CsIF6 (R-3), +2% biaxial strain in the (10-10) plane by evGW0@r2SCAN => calculated lowest direct band-gap energy E_dir 7.446 eV
Sc3VO6 (R3) by BLYP => largest on-site spin moment 1.702 μ_B
BaAu2Cu3 (P6/mmm) by HSE06 => density of states within about 0.2 eV of the Fermi energy 0.379 states/eV per atom
TiNbZr4Zn6 (I4/mmm) by r2SCAN+rVV10 (remark: doubtful: the cell and its end members may not have kept one structure) => energy of mixing ΔE_mix (reference states: TiZr2Zn3 and NbZr2Zn3, both in space group P4/mmm) 8.018 meV per atom